At the RPBE//rev-vdW-DF2 level, *SiH2N(C(CH3)(NCH3))(CH3) → *Me-amd + *SiH2 on CoSi2(111) (Si-term.) (Me-amd: N,N'-dimethylacetamidinate) shows an Ea from the adsorbed reactant of 0.87 eV.
According to RPBE//rev-vdW-DF2, the reaction CH4* → CH3* + H* on Mo(110) precovered with 7.1 CH3 per nm² (1.12 nm² cell) (remark: the layer rearranges into a higher form than its reference, and a lower one may exist; the reactant is unbound in this method, so this means little) has an Ea from the adsorbed reactant of 1.60 eV.
At the r2SCAN+rVV10//rev-vdW-DF2 level, the surface reaction CH3CCHCCH3_ads → CH3CCHCCH2_ads + H_ads on Al3Sc(111), Al/Sc termination (remark: the same calculation in rev-vdW-DF2 missed its lab check) shows an Ea from the adsorbed reactant of 1.02 eV.
According to rev-vdW-DF2, the reaction Ru(EtCp)2* → Ru(EtCp)* + (EtCp)* on Ru(0001) precovered with 0.6 (EtCp) per nm² (1.59 nm² cell) (remark: this method missed its lab check on clean surfaces' barriers; DFT didn't follow the whole path) has an Ea from the adsorbed reactant of 1.37 eV.
At the optB88-vdW//rev-vdW-DF2 level, the H-transfer step from adsorbed CH3CH(CH2)NCHCNC(CH2)CH2 to the Ni(111) surface, CH3CH(CH2)NCHCNC(CH2)CH2* → CH3CH(CH)NCHCNC(CH2)CH2* + H* (remark: the same calculation in rev-vdW-DF2 missed its lab check) shows an Ea from the adsorbed reactant of 0.50 eV.
According to r2SCAN+rVV10//rev-vdW-DF2, the reaction MoH(NH2)Cp2* → MoHCp2* + NH2* on Mo/N-terminated β-Mo2N(001) (remark: the same calculation in rev-vdW-DF2 missed its lab check) has an Ea from the adsorbed reactant of 0.60 eV.
According to RPBE//rev-vdW-DF2, the reaction CH3CHC* → CH2CHC* + H* on Al-terminated Al3Ta(110) has an Ea from the adsorbed reactant of 1.47 eV.
According to optB88-vdW//rev-vdW-DF2, the surface reaction Al(CH3)Cl_ads → Al(CH3)_ads + Cl_ads on IrAl(110), Al/Ir termination (remark: the same calculation in rev-vdW-DF2 missed its lab check) has an Ea from the adsorbed reactant of 0.23 eV.
At the optB88-vdW//rev-vdW-DF2 level, on Ir(211), the step BH2OC(CH3)(CHC(CH3)(O))(a) → acac(a) + BH2(a) (acac: acetylacetonate) (remark: the same calculation in rev-vdW-DF2 missed its lab check; a bond is so stretched that an adsorbate may be little more than its pieces; the barrier may be far too high, as the path may not begin at the reactant's lowest pose; the saddle is mainly another motion than the bond's breaking; further bonds break past the saddle) shows an Ea from the adsorbed reactant of 0.91 eV.
At the rev-vdW-DF2 level, MoOCl4(a) → MoOCl3(a) + Cl(a) on Si-terminated t-MoSi2(112) predosed to a coverage of 12.1 O atoms/nm² (1.24 nm² cell) (remark: this method missed its lab check on clean surfaces' barriers; the surface itself rearranges; an adsorbed state may be short-lived; it may split as it lands; the layer has a lower arrangement that the search missed; may include a further rebuilding of the surface; the top lies below the separated reactants or products) shows an Ea from the adsorbed reactant of 0.22 eV.
According to RPBE//rev-vdW-DF2, the reaction NbH3(cyclo[CCHCHCHCH])(Cp)* → NbH3(Cp)* + cyclo[CCHCHCHCH]* on Si-terminated NbSi2(10-12) has an Ea from the adsorbed reactant of 0.94 eV.
According to r2SCAN+rVV10//rev-vdW-DF2, the reaction cyclo[CH(Si)CHCHCHCH]* → (Cp)* + Si* on Si-terminated C54-TiSi2(111) (remark: the same calculation in rev-vdW-DF2 missed its lab check; the surface itself rearranges) has an Ea from the adsorbed reactant of 0.29 eV.
According to r2SCAN+rVV10//rev-vdW-DF2, scission of chemisorbed CHNH into adsorbed CH and adsorbed NH on CsCl-type RuSi(110) with Ru/Si termination (remark: the same calculation in rev-vdW-DF2 missed its lab check) has an Ea from the adsorbed reactant of 1.13 eV.
According to RPBE//rev-vdW-DF2, the H-transfer step from adsorbed SiH2Cl2 to the Cu(111) surface, SiH2Cl2* → SiHCl2* + H* (remark: the reactant is unbound in this method, so this means little) has an Ea from the adsorbed reactant of 0.05 eV.
At the r2SCAN+rVV10//rev-vdW-DF2 level, CH2NH(ads) → CHNH(ads) + H(ads) on HfSi(210) (Si termination, b < c < a setting) (remark: the same calculation in rev-vdW-DF2 missed its lab check) shows an Ea from the adsorbed reactant of 0.73 eV and a transition-state energy relative to the gas-phase reactant of -1.28 eV.
At the optB88-vdW//rev-vdW-DF2 level, the H-transfer step from adsorbed C2H2 to the Co(0001) surface, C2H2* → CHC* + H* (remark: the same calculation in rev-vdW-DF2 missed its lab check) shows an Ea from the adsorbed reactant of 0.98 eV and a transition-state energy relative to the gas-phase reactant of -1.78 eV.